Q: What does r²SCAN+rVV10 give for the reaction Se-Se + CH3OH → Se-OCH3 + H-Se of one molecule with one Se-Se bond in amorphous GeSe2 (at one 2.35 Å bond picked as typical, with the attacked Se bonded to 1 Se and 1 Ge, and the leaving Se to 1 Se and 1 Ge at an angle of 97° to the bond, before the molecule comes) (remark: a learned potential made the glass)?
A: The Bader charge of the attacked Se is -0.24 e and the Bader charge of the leaving Se is -0.24 e.

Task: estimate the r²SCAN+rVV10 result for the reaction Se-Se + H2 → Se-H + H-Se of one molecule with one Se-Se bond in As2Se3 glass (at one 2.37 Å bond picked for a low transition state, with the attacked Se bonded to 1 Se and 1 As, and the leaving Se to 1 Se and 1 As at an angle of 86° to the bond, at the transition state) (remark: a learned potential made the glass; other bonds change too).
Answer: Bader charge of the attacked Se -0.08 e, Bader charge of the leaving Se -0.29 e, Bader charge of the molecule's attacking H -0.11 e and Bader charge of the transferred H 0.13 e